Calculated properties

1. WReS4 (P21/m), at 3 GPa: r²SCAN+D3(BJ) unit-cell parameter a 5.647 Å, cell length b 3.161 Å, unit-cell edge length c 11.74 Å, mass density 7.969 g cm⁻³, mean nearest-neighbour distance 2.375 Å, shortest W–neighbor distance in the first coordination shell 2.377 Å
2. rocksalt GaN: PBE unit-cell parameter a 4.268 Å, mass density 7.152 g cm⁻³, mean nearest-neighbour distance 2.134 Å, shortest N–neighbor distance in the first coordination shell 2.134 Å, longest N bond length in the first coordination shell 2.134 Å [measured: GaN (hexagonal, P63mc): density 6.1 g/cm³ (293 K)]